Simulation summary

| Formula | Space group | Theory | Colour CIELAB (L*) | Colour CIELAB (a*) | Colour CIELAB (b*) | Colour CIELAB (C*) |
|---|---|---|---|---|---|---|
| YTi₄Ir₅ | P4/mmm | r²SCAN | 75 | 2 | -2 | 3 |
| Sc5PtZn4 | P4/mmm | r²SCAN | 74 | 0.00 | 6 | 6 |
| La₃Au₂Zn | P4/mmm | r²SCAN | 84 | -7 | 8 | 10 |
| CaLa2Pd3 | P4/mmm | r²SCAN | 77 | -2 | 6 | 7 |
| Cu₂PdSiS₄ | I4̄2m | r²SCAN | 38 | -6 | -12 | 13 |
| CuGa₄Al | I4/mcm | r²SCAN | 93 | 0.00 | -1 | 1 |
| Ni2RhTe4 | Imma | r²SCAN | 77 | 1 | 1 | 1 |
| Ba₁₀Sb₄O₃ | I4/mmm | r2SCAN+rVV10 | 60 | -4 | -5 | 6 |
| SrRhPtGa₂ | I4̄m2 | r²SCAN | 81 | -2 | 9 | 9 |
| Sr2Cu4BiSb3 | P-4m2 | r²SCAN | 70 | -3 | -8 | 9 |
| SrZrPt | P4/nmm | r²SCAN | 74 | 4 | 20 | 21 |
| TiMnIrZn | F4̄3m | r²SCAN | 73 | 4 | -4 | 6 |